Calculations on the ligand transfer F* + Ga(NMe2)3 → NMe2* + GaF(NMe2)2, which hands NMe2 to a top In atom (originally bonded to 3 O and 3 F) on fluorinated In₂O₃(111) surface of the bixbyite phase at a F coverage of 3.4 nm⁻² (surface area of 1.78 nm² per cell) with RPBE//r²SCAN+rVV10 (remark: not checked against measurements) yield a reaction energy from the separated reactants to the separated products, in the surface's lowest form found of 0.41 eV.

Calculations on diffusion of the Ta vacancy in bulk WC-type TaN with DFT (r2SCAN) (remark: not checked against measurements) yield a diffusion barrier of 2.05 eV.

Calculations on a complex of Sr replacing Hf and an O vacancy defect in HZO (HfZrO₄) (Pc) (polar orthorhombic phase, Hf and Zr in alternate (001) planes, charge -1, spin 1/2, on the O site with 2 Hf and 1 Zr at a mean 2.11 Å, about C1 symmetry, nucleus: O with 2 Hf at 2.03 to 2.23 Å and 1 Zr at 2.15 Å, 4.03 Å from the atom with the most spin) with r²SCAN on HSE06 geometries (remark: in a test radical the isotropic part was over 25% off the all-electron value) yield a ¹⁷O Fermi contact term of -8.81 MHz and an axial component of the ¹⁷O hyperfine tensor, (A∥ − A_iso)/2 of -2.22 MHz.

With BEEF-vdW on rev-vdW-DF2 geometries, we obtain for an ordered monolayer of the sulfonic acid C18H38O3S (R-SO3H → RSO3* + ½ H2, R = octadecyl) on bare Pt(111) (remark: this kind of calculation missed its lab check; at one density or more, includes a rearrangement of the surface) a surface density that minimises the energy per adsorbed molecule (3.75, 4.28 and 5 compared) of 3.75 molecules/nm².